First-principles data

Within scalar-relativistic r2SCAN, the Rh + Ag system (two neutral atoms in free space) (sign convention: + for a positive Ag end, state: lowest found) is found to have a dipole moment (1.4 Å apart) of -1.98 D, a dipole moment (1.5 Å apart) of -1.46 D, a dipole moment (1.6 Å apart) of -1.14 D, a dipole moment (1.8 Å apart) of -0.49 D, a dipole moment (2 Å apart) of -0.48 D and a dipole moment (2.2 Å apart) of -0.39 D.

Within scalar-relativistic r2SCAN, the Li + Ar system (two neutral atoms in free space) (sign convention: + for a positive Ar end, state: lowest found) is found to have a dipole moment (1.2 Å apart) of 3.29 D, a dipole moment (1.3 Å apart) of 3.44 D, a dipole moment (1.4 Å apart) of 3.57 D, a dipole moment (1.5 Å apart) of 3.67 D, a dipole moment (1.6 Å apart) of 3.74 D and a dipole moment (1.8 Å apart) of 3.76 D.

gaseous Zn(SiCl3)Cl was studied in ωB97X-D3(BJ), where its dipole moment equals 0.49 D.

Within ωB97M-V without VV10//ωB97X-D3(BJ), gaseous InF3(SMe2) (name: (dimethyl sulfide)trifluoroindium) is found to have a dipole moment of 6.48 D.

Within PBE0-D3(BJ), gaseous Pt(CO)3(NH3) is found to have a dipole moment of 4.84 D, a HOMO energy of -6.97 eV, a calculated HOMO-LUMO gap of 5.21 eV, a zero-point energy of 160.2 kJ/mol, a standard entropy at 298 K of 437 J/(mol K) and a harmonic wavenumber of the strongest infrared band of 2099 cm-1.

Within PBE0-D3(BJ), gaseous AlBrCl2 is found to have a dipole moment of 0.26 D, a HOMO energy of -8.96 eV, a calculated HOMO-LUMO gap of 7.39 eV, a zero-point energy of 11.6 kJ/mol and a standard entropy at 298 K of 334 J/(mol K).

Within ωB97X-D3(BJ), gaseous TiI4 is found to have a dipole moment of 0.00 D.

the Cl + Se system (two neutral atoms in free space) (sign convention: + for a positive Se end, state: lowest found) was studied in scalar-relativistic r2SCAN, where its dipole moment (1.1 Å apart) equals -1.37 D, its dipole moment (1.2 Å apart) equals -1.43 D, its dipole moment (1.3 Å apart) equals -1.41 D, its dipole moment (1.4 Å apart) equals -1.32 D, its dipole moment (1.5 Å apart) equals -1.18 D and its dipole moment (1.6 Å apart) equals -0.97 D.

gaseous SiClI (name: chloroiodosilylene) was studied in ωB97M-V without VV10//ωB97X-D3(BJ), where its dipole moment equals 0.97 D.

gaseous RhH(SiH3)Cl(CO)2 was studied in ωB97X-D3(BJ), where its dipole moment equals 3.72 D.

Within scalar-relativistic r2SCAN, an isolated pair of neutral Co and Se atoms (lowest electronic state found, positive if the Se end is positive) is found to have a dipole moment (1.2 Å apart) of -0.33 D, a dipole moment (1.3 Å apart) of -0.67 D, a dipole moment (1.4 Å apart) of -1.55 D, a dipole moment (1.5 Å apart) of -1.92 D, a dipole moment (1.6 Å apart) of -2.29 D and a dipole moment (1.8 Å apart) of -3.04 D.

gaseous Ga2(C4H10N2O2)(iPr)4 (C4H10N2O2 has SMILES CN([O-])CCN(C)[O-]) (from the crystal with space group P-1, 2 formula units per primitive cell) was studied in rev-vdW-DF2, where its dipole moment equals 4.21 D, its mean Ga-O bond length equals 1.941 Å, its mean Ga-C bond length equals 1.999 Å and its mean Ga-N bond length equals 2.109 Å.

gaseous RuH(OSi(OH)(OSiH3)2)(chd)(CO)2 (chd: 1,3-cyclohexadiene) was studied in ωB97X-V, where its dipole moment equals 2.98 D.

Within scalar-relativistic r2SCAN, the As + Re system (two neutral atoms in free space) (sign convention: + for a positive Re end, state: lowest found) is found to have a dipole moment (0.8 Å apart) of -2.13 D, a dipole moment (0.9 Å apart) of -1.85 D, a dipole moment (1 Å apart) of -1.50 D, a dipole moment (1.1 Å apart) of -1.11 D, a dipole moment (1.2 Å apart) of -0.83 D and a dipole moment (1.3 Å apart) of -1.30 D.

Within ωB97X-D3(BJ), gaseous HfCl4 is found to have a dipole moment of 0.00 D.

the Ti + Ir system (two neutral atoms in free space) (sign convention: + for a positive Ir end, state: lowest found) was studied in scalar-relativistic r2SCAN, where its dipole moment (0.7 Å apart) equals -3.18 D, its dipole moment (0.8 Å apart) equals -2.70 D, its dipole moment (0.9 Å apart) equals -2.94 D, its dipole moment (1 Å apart) equals -3.41 D, its dipole moment (1.1 Å apart) equals -3.77 D and its dipole moment (1.2 Å apart) equals -3.88 D.

gaseous Si(OCH3)2(CH2CH2CH3)(OSiH2OSiH2OSiH2OSiH2OCH3) was studied in ωB97X-D3(BJ), where its dipole moment equals 1.14 D.

gaseous Hf(OiPr)3 (name: triisopropoxohafnium) was studied in ωB97M-V without VV10//ωB97X-D3(BJ), where its dipole moment equals 0.31 D.

Within scalar-relativistic r2SCAN, an isolated pair of neutral Pd and Sn atoms (lowest electronic state found, positive if the Sn end is positive) is found to have a dipole moment (0.35 Å apart) of -1.44 D, a dipole moment (0.4 Å apart) of -2.03 D, a dipole moment (0.45 Å apart) of -2.11 D, a dipole moment (0.5 Å apart) of -1.06 D, a dipole moment (0.6 Å apart) of 1.54 D and a dipole moment (0.7 Å apart) of 1.16 D.

an isolated pair of neutral Be and Si atoms (lowest electronic state found, positive if the Si end is positive) was studied in scalar-relativistic r2SCAN, where its dipole moment (0.05 Å apart) equals -0.45 D, its dipole moment (0.07 Å apart) equals -0.79 D, its dipole moment (0.1 Å apart) equals -1.20 D, its dipole moment (0.125 Å apart) equals -1.42 D, its dipole moment (0.15 Å apart) equals -1.52 D and its dipole moment (0.2 Å apart) equals -1.37 D.

gaseous NbCl4 (name: niobium tetrachloride) was studied in ωB97M-V without VV10//ωB97X-D3(BJ), where its dipole moment equals 0.00 D.

the Cu + Pd system (two neutral atoms in free space) (sign convention: + for a positive Pd end, state: lowest found) was studied in scalar-relativistic r2SCAN, where its dipole moment (0.7 Å apart) equals 1.81 D, its dipole moment (0.8 Å apart) equals 1.98 D, its dipole moment (0.9 Å apart) equals 1.90 D, its dipole moment (1 Å apart) equals 1.61 D, its dipole moment (1.1 Å apart) equals 1.24 D and its dipole moment (1.2 Å apart) equals 0.95 D.

gaseous Hf(OSiH2OSiH2(cyclo[CHCHCHCHCH]))(CH3O)3 was studied in ωB97X-D3(BJ), where its dipole moment equals 2.24 D.

gaseous B(CH2Ph)Cl2 (name: (benzyl)dichloroborane) was studied in ωB97M-V without VV10//ωB97X-D3(BJ), where its dipole moment equals 1.28 D.